[PBEsol on r2SCAN+rVV10 geometries] shorted capacitor of wurtzite Al0.67Sc0.33N (0001) on Mo(110) and under Ru(0001), 8 cation planes thick, ordered alloy with zigzag chains of the rarer cation, bcc Mo and hcp Ru strained to fit the film, abrupt single-domain model, polarized toward the top interface (remark: not checked against measurements): out-of-plane electric field in the film (negative when opposite to the polarization) = 2.9 MV/cm
[LDA on r2SCAN+rVV10 geometries] (0001)-oriented wurtzite AlN between short-circuited titanium-terminated TiN(111) electrodes, 8 cation planes thick, rock-salt TiN strained to fit the film, abrupt single-domain model, with 2/3 N added for each outermost cation at its top interface, polarized away from the top interface (remark: not checked against measurements; an electrode reconstructed): out-of-plane electric field in the film (negative when opposite to the polarization) = -3.4 MV/cm
[RPBE on r2SCAN+rVV10 geometries] Rh(111)/Pca2_1-Hf0.5Zr0.5O2(111)/Rh(111) junction in short circuit, 6 cation planes thick, ordered alloy, fcc Rh strained to fit the film, abrupt single-domain model, polarization counted from cubic fluorite, with 1/2 O added for each outermost cation at its top interface, polarized away from the top interface (remark: not checked against measurements): out-of-plane electric field in the film (negative when opposite to the polarization) = -2.5 MV/cm
[TASK on r2SCAN+rVV10 geometries] Ru(0001)/m-HfO2(001) (P21/c)/Ru(0001) capacitor under short-circuit boundary conditions, 8 cation planes thick, clamped to the polar phase's lattice, twofold axis a along the polar phase's long axis, hcp Ru strained to fit the film, abrupt single-domain model (remark: not checked against measurements; the electrode is strained by up to 6.4%): strength of the electric field in the film perpendicular to its plane = 0.1 MV/cm
[RPBE on r2SCAN+rVV10 geometries] polar Pca2_1 Hf0.5Zr0.5O2(001) slab between the Ti faces of two TiN(111) electrodes shorted together, 8 cation planes thick, ordered alloy, rock-salt TiN strained to the film, abrupt single-domain model, polarization relative to cubic fluorite, 1/2 O removed per outermost cation at the top interface, polarized toward the top interface (remark: not checked against measurements; the film became distorted at an interface): out-of-plane electric field in the film (negative when opposite to the polarization) = -2.9 MV/cm
[r2SCAN+rVV10] wurtzite Al0.67Sc0.33N(0001) film sandwiched between two Mo(110) electrodes under short-circuit boundary conditions, 8 cation planes thick, ordered alloy with zigzag chains of the rarer cation, bcc Mo strained to fit the film, abrupt single-domain model, with Al in place of all the outermost cations at its top interface, polarized toward the top interface (remark: not checked against measurements): out-of-plane electric field in the film (negative when opposite to the polarization) = 2.5 MV/cm
[TASK on r2SCAN+rVV10 geometries] orthorhombic (Pca2_1) Hf0.5Zr0.5O2(001) ferroelectric capacitor with W(110) electrodes at zero bias, 8 cation planes thick, ordered alloy, bcc W strained to fit the film, abrupt single-domain model, polarization counted from cubic fluorite, with 1 O removed for each outermost cation at its top interface, polarized away from the top interface (remark: not checked against measurements): out-of-plane electric field in the film (negative when opposite to the polarization) = 3.9 MV/cm
[RPBE on r2SCAN+rVV10 geometries] P4mm PbTiO3(001) ferroelectric capacitor with RuO2-terminated SrRuO3(001) top and bottom electrodes in short circuit, 17 cation planes thick, ending in PbO, cubic perovskite SrRuO3 strained to fit the film, abrupt single-domain model, with La in place of all the outermost cations at its top interface, polarized away from the top interface, reached by spontaneous reversal from the opposite polarity (remark: not checked against measurements; sensitive to spin; carriers spilled into the film in r2SCAN+rVV10, so barriers and fields reflect a pinned band edge, not the interface): out-of-plane electric field in the film (negative when opposite to the polarization) = -2.2 MV/cm
[PBEsol on r2SCAN+rVV10 geometries] shorted ferroelectric capacitor whose IrO2(110) electrodes meet the P4mm PbTiO3(001) film with their O planes, 11 cation planes thick, ending in PbO, rutile IrO2 strained to fit the film, single domain (remark: not checked against measurements; an electrode reconstructed; an interface reacted): out-of-plane electric field in the film (negative when opposite to the polarization) = -1.6 MV/cm
[PBEsol on r2SCAN+rVV10 geometries] polar Pca2_1 Hf0.5Zr0.5O2(001) slab between the Ta faces of two TaN(111) electrodes shorted together, 8 cation layers thick, ordered alloy, rock-salt TaN strained to match the film, abrupt interfaces, single domain, polarization referenced to cubic fluorite, 1/2 extra O per outermost cation at the top interface, polarization pointing toward that interface (remark: not checked against measurements; an electrode reconstructed): out-of-plane electric field in the film (negative when opposite to the polarization) = 0.6 MV/cm
[RPBE on r2SCAN+rVV10 geometries] wurtzite Ga0.67Sc0.33N(0001) film sandwiched between two W(110) electrodes under short-circuit boundary conditions, 8 cation planes thick, ordered alloy with zigzag chains of the minority cation, bcc W strained to the film, single domain (remark: not checked against measurements; an interface reacted): out-of-plane electric field in the film (negative when opposite to the polarization) = 3.5 MV/cm